Computed values

At the BEEF-vdW level, the (010) surface of AgZnInSe3 (Cm) (6.2 Å film) (remark: doubtful: it includes the strain energy of another functional's geometry) shows a surface formation energy of 0.33 J m-2.

According to SevenNet-0 (machine-learned potential), the (001) surface of Ni2SeTe2 (P-1) (14.9 Å film) has a surface formation energy of 0.09 J m-2.

According to SOGGA, the (110) surface of Ti2NbPd (P4/mmm) (4.5 Å film) (remark: doubtful: it includes the strain energy of another functional's geometry) has a surface formation energy of 2.22 J m-2.

At the r²SCAN level, the (1 0 1) tetragonal Al5Pd4Co surface (P4/mmm, #123) (d_slab = 5.8 Å) (remark: doubtful) shows a surface formation energy of 1.96 J m-2.